Simulation summary

Q: What does PBEsol give for a Hg atom occupying a Zn lattice site (site 2 of 3) in CaMg2Zn9 (C2/m, no. 12) (1 of 27 replaced)?
A: The N(E) within ~0.4 eV of EF is 0.283 states/eV per atom.

Task: estimate the r2SCAN+rVV10 result for a neutral Se vacancy defect (site 3 of 10) in Nb4WSe10 (Cm, no. 8) (45 atoms per supercell).
Answer: N(E) within ~0.4 eV of EF 0.626 states/eV per atom

Q: What does LDA give for a Zn atom occupying an Al lattice site (site 2 of 4) in TiCo2Ni3Al4 (P4mm, no. 99) (doped with 25% zinc)?
A: The N(E) within ~0.4 eV of EF is 0.643 states/eV per atom.

Task: estimate the r2SCAN result for a P atom occupying a S lattice site in Pd3S (Cmcm, no. 63) (1 of 8 replaced).
Answer: N(E) within ~0.4 eV of EF 0.510 states/eV per atom

Task: estimate the SOGGA result for a neutral Ru-on-Al antisite (next to 6 Al, 4 Cu and 4 Ru) in Ru2Co2CuAl5 (P4/mmm) (40-atom cell).
Answer: N(E) within ~0.4 eV of EF 0.549 states/eV per atom

Task: estimate the rev-vdW-DF2 result for an As atom occupying a Pd lattice site in Pd3In7 (Im-3m, no. 229) (1 of 12 replaced) (remark: doubtful).
Answer: N(E) within ~0.4 eV of EF 0.268 states/eV per atom

Q: What does LDA give for IrRh3Al12 (Imm2, no. 44)?
A: The N(E) within ~0.4 eV of EF is 0.222 states/eV per atom.

Task: estimate the r2SCAN+rVV10 result for a neutral W vacancy defect (site 2 of 3) in Ta2W3S9Se (R3m, no. 160) (45 atoms per supercell).
Answer: N(E) within ~0.4 eV of EF 0.286 states/eV per atom

Task: estimate the r2SCAN+rVV10 result for neutral interstitial Ga in La2IrPt3Ga4 (P-4m2, no. 115) (30 atoms per supercell).
Answer: N(E) within ~0.4 eV of EF 0.476 states/eV per atom

Q: What does PBEsol give for Sr2SnRuO6 (C2/m, no. 12)?
A: The N(E) within ~0.4 eV of EF is 0.363 states/eV per atom, the spin polarisation in the vicinity of the Fermi level is -86.50 %, the maximum atom-resolved spin moment is 1.241 μ_B and the ΔH_mix relative to SrSnO3 (Imma) and SrRuO3 (Imma) is 52.76 meV atom⁻¹.

Task: estimate the PBEsol result for Sb substituting for As in Ga4N3As (Pm) (1 in 4).
Answer: N(E) within ~0.4 eV of EF 0.086 states/eV per atom

Q: What does HSE12s give for a Co atom occupying a Cr lattice site in L12 CrPt3 (1 of 8 replaced)?
A: The N(E) within ~0.4 eV of EF is 0.705 states/eV per atom, the spin polarisation in the vicinity of the Fermi level is 14.99 % and the maximum atom-resolved spin moment is 3.611 μ_B.

Q: What does rev-vdW-DF2 give for a Cl atom occupying a Se lattice site (site 3 of 3) in ordered TaSe1.5Te0.5 (P-6m2, no. 187) (1 of 18 replaced)?
A: The N(E) within ~0.4 eV of EF is 0.739 states/eV per atom.

Q: What does optPBE-vdW give for ordered NiTe0.5Se1.5 (R-3m, no. 166)?
A: The N(E) within ~0.4 eV of EF is 0.604 states/eV per atom.

Task: estimate the HSE06 result for a neutral Pt vacancy defect (6-fold site) in La2Pt6Pd2P (Cm, no. 8) (33 atoms per supercell).
Answer: N(E) within ~0.4 eV of EF 0.354 states/eV per atom

Q: What does vdW-DF3-opt1 give for a Zr atom occupying a Sc lattice site in Sc2NiAl8 (P4/mmm, no. 123) (1 of 8 replaced)?
A: The N(E) within ~0.4 eV of EF is 0.328 states/eV per atom.